{"compound": "hydroxylated (101) face of α-cristobalite (SiO2) bearing 4.9 Q³ silanols per nm²", "system": "etch step (*O)3Si(SH) + HF(g) → (*O)3SiF + H2S(g) (HF replacing SH), supercell cross-section 1.63 nm²", "method": "r²SCAN+rVV10", "product Si-F bond length (new bond) [angstrom]": 1.57}